{"formula": "orthorhombic In2Al3P4Sb", "sg": "Imm2", "xc": "PET-OMat-S (machine-learned potential)", "incompressibility [GPa]": 64}
{"formula": "tetragonal Co2Fe2PtNi3", "sg": "I4mm", "xc": "PET-OMat-S (machine-learned potential)", "incompressibility [GPa]": 179}
{"formula": "orthorhombic NiPd4In", "sg": "Cmmm", "xc": "GGA-PBEsol", "incompressibility [GPa]": 183}
{"formula": "Ga2Si2O7", "sg": "C2/m", "xc": "r²SCAN", "incompressibility [GPa]": 191}
{"formula": "rhombohedral Mn2Pd4InP", "sg": "R-3m", "xc": "MACE-MPA-0 (machine-learned potential)", "incompressibility [GPa]": 133}
{"formula": "rhombohedral CdSc2SnO6", "sg": "R3", "case": "on the lattice of MgSc2SnO6", "xc": "SevenNet-l3i5 (machine-learned potential)", "incompressibility [GPa]": 210}
{"formula": "orthorhombic MnFe6Ni", "sg": "Pmm2", "xc": "PET-OMat-S (machine-learned potential)", "incompressibility [GPa]": 128}
{"formula": "tetragonal Ca3GeSe4", "sg": "P4/mmm", "case": "on the lattice of Ca3SnSe4", "xc": "r²SCAN", "incompressibility [GPa]": 44}
{"formula": "cubic AuSbAs", "sg": "P213", "xc": "GGA-PBEsol", "incompressibility [GPa]": 96}
{"formula": "orthorhombic LaAuO3", "sg": "Ama2", "xc": "GGA-PBEsol", "incompressibility [GPa]": 114}
{"formula": "monoclinic Ti5Ga2", "sg": "C2/m", "xc": "PET-OMat-S (machine-learned potential)", "incompressibility [GPa]": 112}
{"formula": "cubic CaNiO3", "sg": "Pm-3m", "xc": "MACE-MPA-0 (machine-learned potential)", "incompressibility [GPa]": 99}
{"formula": "tetragonal V7Cr", "sg": "I4/mmm", "xc": "r²SCAN", "incompressibility [GPa]": 201}
{"formula": "rhombohedral LuOH", "sg": "R-3m", "xc": "GAM", "incompressibility [GPa]": 113}
{"formula": "orthorhombic AgH2OCl", "sg": "Pmma", "xc": "r²SCAN", "incompressibility [GPa]": 33}
{"formula": "tetragonal Li2RaTiSe4", "sg": "I-42m", "xc": "PET-MAD-S 1.6 (machine-learned potential)", "incompressibility [GPa]": 37}